Calculated properties

With r2SCAN+rVV10, we obtain for K6MnS4 in P63mc a net magnetic moment μ of 0.00 μB/atom.
Calculations on HLuO2 in P21/m with r2SCANh yield a net magnetic moment μ of 0.00 μB/atom.
With DFT-r2SCAN, we obtain for Cs2BaI4 in I-42d a net magnetic moment μ of 0.00 μB/atom.
With DFT-PBE, we obtain for CrCuO7V in Cc a net magnetic moment μ of 0.00 μB/atom.
With DFT-r2SCAN, we obtain for ZrNi2Ge2 in I4/mmm a net magnetic moment μ of 0.00 μB/atom.
With DFT-PBE, we obtain for O3PbSi in P21/c a net magnetic moment μ of 0.00 μB/atom.
With DFT-r2SCAN, we obtain for CuKLa2Se6 in C2/c a net magnetic moment μ of 0.00 μB/atom.
With DFT-r2SCAN, we obtain for Ni2Si in P-62m a net magnetic moment μ of 0.00 μB/atom.
Calculations on ZrTiBr in P-3m1 with rev-vdW-DF2 yield a net magnetic moment μ of 0.00 μB/atom.
Calculations on CuMnSb6Te2 in P-3m1 with DFT-PBE yield a net magnetic moment μ of 0.00 μB/atom.
Calculations on hexagonal O3W in P6/mmm with DFT-r2SCAN yield a net magnetic moment μ of 0.00 μB/atom.
With DFT-HSE06, we obtain for Ba8Hf3Nb4O24 in P-3m1 a net magnetic moment μ of 0.00 μB/atom.
With DFT-r2SCAN, we obtain for As5Ni3Si in Pmn21 a net magnetic moment μ of 0.00 μB/atom.
Calculations on NaScSe2 in R-3m with DFT-PBE yield a net magnetic moment μ of 0.00 μB/atom.
With r2SCAN+U, we obtain for Br6K2W in P21/c (remark: the magnetic order is undecided) a net magnetic moment μ of 0.22 μB/atom.
Calculations on Ba2Cu4Zr3S10 in C2/m with DFT-PBEsol yield a net magnetic moment μ of 0.00 μB/atom.
Calculations on BaFeF4 in Cmc21 with DFT-PBE yield a net magnetic moment μ of 0.00 μB/atom.
With DFT-r2SCAN, we obtain for FeLiO4V in Cmcm a net magnetic moment μ of 0.00 μB/atom.
Calculations on EuPd2Sb2 in P4/nmm with DFT-r2SCAN yield a net magnetic moment μ of 0.00 μB/atom.
Calculations on H7Li2Mg2Na in I4/mmm with DFT-r2SCAN yield a net magnetic moment μ of 0.00 μB/atom.
With DFT-r2SCAN, we obtain for NiOs2Ta in Ama2 a net magnetic moment μ of 0.00 μB/atom.
With DFT-r2SCAN, we obtain for TaRhPt2 in Cmcm a net magnetic moment μ of 0.00 μB/atom.
With r2SCAN+U, we obtain for NaFeRh2O8 in P2/c (remark: the magnetic order is undecided) a net magnetic moment μ of 0.00 μB/atom.
With r2SCAN+rVV10, we obtain for ClF2ORu in P42/mnm a net magnetic moment μ of 0.00 μB/atom.
With DFT-PBE, we obtain for BaBi2O6 in P-31m a net magnetic moment μ of 0.00 μB/atom.
With DFT-r2SCAN, we obtain for TlSrIO6 in P6322 a net magnetic moment μ of 0.00 μB/atom.
Calculations on Mo2O8Re in C2/m with r2SCAN+rVV10 yield a net magnetic moment μ of 0.00 μB/atom.
Calculations on CsLaPo2 in R3m with HSEsol yield a net magnetic moment μ of 0.00 μB/atom.
Calculations on LiCuMnTeO6 in P1 with r2SCAN+U yield a net magnetic moment μ of 0.30 μB/atom.
Calculations on B2O5Si in C2 with DFT-PBE yield a net magnetic moment μ of 0.00 μB/atom.
Calculations on LiMg2Pt in Fm-3m with DFT-r2SCAN yield a net magnetic moment μ of 0.00 μB/atom.
Calculations on H2N2V in P-3m1 with DFT-r2SCAN (remark: the magnetic order is undecided) yield a net magnetic moment μ of 0.20 μB/atom.